Simulation summary

1. monoclinic W₂Sn₂S₇Se (Cm, no. 8), neutral tin-on-tungsten antisite defect (SnW), 36-atom supercell: LDA D(E) averaged from about 0.4 eV below to about 0.4 eV above E_F 0.287 states/eV per atom
2. tetragonal Mg₂HgZnSe₄ (I-42m, no. 121), copper substituting for magnesium (CuMg), 1/8 substitution: r2SCAN cell length a 5.926 angstrom, c lattice constant 11.71 angstrom, mean dopant–neighbour distance over the 4 closest atoms 2.427 angstrom, volume change per atom -1.372 %
3. trigonal La₃Rh₂PtSn₃ (P31m, no. 157), neutral platinum-on-rhodium antisite defect (PtRh), 27-atom supercell, elemental reference states: HSE06 (remark: doubtful: it includes the strain energy of another functional's geometry) E_f -0.75 eV
4. rhombohedral Ag₂CuAl₂(11-20) surface (R3m, no. 160), 4.3 Å thick film: PBEsol work function Φ 4.28 eV
5. tetragonal Sc₃Pt₂In(101) surface (P4/mmm, no. 123), 6.3 Å thick film: r2SCAN+SOC work function Φ 3.86 eV
6. orthorhombic MgZr₃Pt₂PdAl₂(110) surface (Amm2, no. 38), 3.5 Å thick film: r2SCAN+SOC (remark: doubtful: the gap is so narrow that the bands may be crossed or inverted) theoretical lowest direct band-gap energy E_dir 0.135 eV
7. monoclinic Pd₂Au₂AgCu₂(001) surface (C2/m, no. 12), 17.7 Å thick film: optB88-vdW (remark: doubtful: it includes the strain energy of another functional's geometry) surface energy 1.46 J m⁻²
8. tetragonal Sr₃Ir₄Sn₄ (I-42m, no. 121), neutral strontium vacancy defect (VSr), 33-atom supercell, elemental reference states: MACE-MPA-0 (machine-learned potential) E_f 1.97 eV